Computed values

| Crystal | Space group | Functional | Remark | ω_max(Γ) [cm^-1] |
|---|---|---|---|---|
| rhombohedral BaIrRh₂In₄ | R-3m | PET-OMat-S (machine-learned potential) | without LO-TO splitting | 171 |